Computed values

Task: estimate the PET-MAD-S 1.6 (machine-learned potential) result for Rb₂N₂F [C2/m, monoclinic] (+1.2% [001]/[010] shear strain).
Answer: strain energy per atom 0.171 meV/atom and τ 0.169 GPa

Task: estimate the r²SCAN result for Zr5Ru4In [P4/mmm] (-1.2% uniaxial strain along [100]).
Answer: strain energy per atom 2.316 meV/atom and uniaxial stress σ (positive in tension) -3.102 GPa

Q: What does GGA-PBEsol give for In₄AlAsSb₄ [R3m, rhombohedral] (-1.5% equibiaxial strain in (0001), other strain components zero)?
A: The strain energy per atom is 5.316 meV/atom and the half-trace of the in-plane stress tensor (compression negative) is -1.813 GPa.

Q: What does PET-MAD-S 1.6 (machine-learned potential) give for AlSiO3 [P-31m] (+1.5% biaxial strain in the (0001) plane, other dimensions held)?
A: The strain energy per atom is 6.863 meV/atom and the half-trace of the in-plane stress tensor (compression negative) is 6.631 GPa.

Q: What does SevenNet-l3i5 (machine-learned potential) give for HfZr3N4 [C2/m] (+1.5% uniaxial strain along [100], other dimensions held)?
A: The strain energy per atom is 3.046 meV/atom and the uniaxial stress σ (positive in tension) is 5.299 GPa.

Q: What does PET-MAD-S 1.6 (machine-learned potential) give for the niobium bismuth sulfide Nb₂BiS₆ [C2/m, monoclinic] (ε_biax = -1% in the (001) plane)?
A: The strain energy per atom is 2.330 meV/atom and the half-trace of the in-plane stress tensor (compression negative) is -1.582 GPa.

Task: estimate the PET-OMAD-S (machine-learned potential) result for Ti2Ir [Fd-3m] (+1.2% biaxial strain in the (111) plane).
Answer: strain energy per atom 3.022 meV/atom and half-trace of the in-plane stress tensor (compression negative) 2.525 GPa

Task: estimate the MACE-MPA-0 (machine-learned potential) result for MgLa3O [Pm-3m] (+2% uniaxial strain along [001]).
Answer: strain energy per atom 1.983 meV/atom and uniaxial stress σ (positive in tension) 1.194 GPa

Task: estimate the MACE-MPA-0 (machine-learned potential) result for Al₄InGaP₄As₂ [Cm, monoclinic] (+3% axial strain in the [001] direction).
Answer: strain energy per atom 6.428 meV/atom and uniaxial stress σ (positive in tension) 3.042 GPa

Q: What does PET-OMat-S (machine-learned potential) give for RuCo₃GeSi₃ [R3, rhombohedral] (ε_biax = -3% in the (0001) plane)?
A: The strain energy per atom is 24.48 meV/atom and the half-trace of the in-plane stress tensor (compression negative) is -11.40 GPa.

Task: estimate the r²SCAN result for In₃Ga₃NP₄As [P1, triclinic] (ε_biax = +0.75% in the (010) plane).
Answer: strain energy per atom 1.178 meV/atom and half-trace of the in-plane stress tensor (compression negative) 1.168 GPa

Task: estimate the GFN1-xTB (tight binding) result for the Nb-Mo compound Nb₇Mo [P4/mmm, tetragonal] (ε_biax = +1.5% in the (110) plane).
Answer: strain energy per atom 4.367 meV/atom and half-trace of the in-plane stress tensor (compression negative) 2.278 GPa

Q: What does r²SCAN give for Cu₃Pd₃In₂SnSb [Pm, monoclinic] (+1.5% equibiaxial strain in (001), other strain components zero) (remark: doubtful)?
A: The strain energy per atom is 5.704 meV/atom.

Task: estimate the r²SCAN result for the lithium silver tantalum selenide LiAg₂TaSe₄ [I-4, tetragonal] (-4.5% axial strain in the [100] direction).
Answer: strain energy per atom 4.007 meV/atom and uniaxial stress σ (positive in tension) -1.058 GPa

Task: estimate the r²SCAN result for CuBC₄N₄ [P-43m, cubic] (ε_biax = -1% in the (110) plane).
Answer: strain energy per atom 0.526 meV/atom and half-trace of the in-plane stress tensor (compression negative) -0.423 GPa

Q: What does PET-MAD-S 1.6 (machine-learned potential) give for MgCu7S5Se3 [P3m1] (+0.5% biaxial strain in the (0001) plane)?
A: The strain energy per atom is 0.336 meV/atom and the half-trace of the in-plane stress tensor (compression negative) is 0.564 GPa.

Q: What does GGA-PBEsol give for the barium chromium oxide BaCr₂O₅ [Pmmn, orthorhombic] (+1.5% axial strain in the [001] direction)?
A: The strain energy per atom is 0.365 meV/atom and the uniaxial stress σ (positive in tension) is 0.587 GPa.

Q: What does GFN1-xTB (tight binding) give for the tin silicide SnSi₂ [Pmna, orthorhombic] (+3% axial strain in the [010] direction)?
A: The strain energy per atom is 5.182 meV/atom and the uniaxial stress σ (positive in tension) is 1.838 GPa.

Task: estimate the EAM (force field) result for Zr4PtCu [I422] (-1% biaxial strain in the (100) plane).
Answer: strain energy per atom 0.724 meV/atom and half-trace of the in-plane stress tensor (compression negative) -0.607 GPa

Q: What does PET-OMat-S+D3(BJ) (machine-learned potential) give for C₇H₆ClNO₄S [P-1, triclinic] (uniaxial [001] strain of -1.5%, laterally clamped)?
A: The strain energy per atom is 0.112 meV/atom and the uniaxial stress σ (positive in tension) is -0.301 GPa.

Task: estimate the MEAM (force field) result for the Mn-Co-Ni compound MnCoNi₂ [Pmmm, orthorhombic] (ε_biax = +0.75% in the (001) plane).
Answer: strain energy per atom 1.256 meV/atom and half-trace of the in-plane stress tensor (compression negative) 2.363 GPa

Task: estimate the GGA-PBEsol result for the calcium scandium oxide CaSc₂O₄ [Pnma, orthorhombic] (uniaxial [010] strain of +4.5%, laterally clamped) (remark: doubtful: two programs disagree under PBEsol).
Answer: strain energy per atom 22.64 meV/atom

Task: estimate the GGA-PBEsol result for Ba2NiPtRu2Ge4 [P-4m2] (+0.75% biaxial strain in the (001) plane) (remark: doubtful).
Answer: strain energy per atom 0.912 meV/atom

Task: estimate the PET-OMAD-S (machine-learned potential) result for ordered Ta₀.₅Nb₀.₅Rh₃ [P4/mmm, tetragonal] (ε_biax = -3% in the (001) plane).
Answer: strain energy per atom 36.69 meV/atom and half-trace of the in-plane stress tensor (compression negative) -14.68 GPa

Task: estimate the r2SCAN+rVV10 result for the tantalum tin platinum sulfide TaSn₂PtS₈ [P2/m, monoclinic] (ε_biax = -1% in the (001) plane).
Answer: strain energy per atom 2.302 meV/atom and half-trace of the in-plane stress tensor (compression negative) -1.755 GPa

Task: estimate the r²SCAN result for SnHg3Se4 [I-42m] (+2% uniaxial strain along [100]).
Answer: strain energy per atom 0.383 meV/atom and uniaxial stress σ (positive in tension) 0.233 GPa

Q: What does MACE-MPA-0 (machine-learned potential) give for the calcium iron iridium germanide CaFeIrGe₂ [I-4m2, tetragonal] (ε_biax = -0.75% in the (100) plane)?
A: The strain energy per atom is 1.154 meV/atom and the half-trace of the in-plane stress tensor (compression negative) is -1.419 GPa.

Task: estimate the GGA-PBEsol result for the Mn-Fe-Pt-Pd compound MnFe₂Pt₂Pd₅ [P4mm, tetragonal] (-2.4% equibiaxial strain in (001), other strain components zero) (remark: doubtful).
Answer: strain energy per atom 24.87 meV/atom

Q: What does GGA-PBEsol give for chalcopyrite AgAlSe2 [I-42d] (-1% biaxial strain in the (001) plane)?
A: The strain energy per atom is 0.866 meV/atom and the half-trace of the in-plane stress tensor (compression negative) is -0.571 GPa.

Q: What does PET-OMAD-S (machine-learned potential) give for Au3AgIn3Sb2 [I-4m2] (-2% biaxial strain in the (110) plane)?
A: The strain energy per atom is 3.205 meV/atom and the half-trace of the in-plane stress tensor (compression negative) is -1.114 GPa.

Task: estimate the MACE-MPA-0 (machine-learned potential) result for HgInAs [C2/m] (+2.4% uniaxial strain along [001], other dimensions held) (remark: doubtful).
Answer: strain energy per atom 2.384 meV/atom and uniaxial stress σ (positive in tension) 1.075 GPa

Q: What does r²SCAN give for double perovskite Sr₂AlNbO₆ (ε_biax = -1.5% in the (001) plane)?
A: The strain energy per atom is 6.123 meV/atom and the half-trace of the in-plane stress tensor (compression negative) is -5.705 GPa.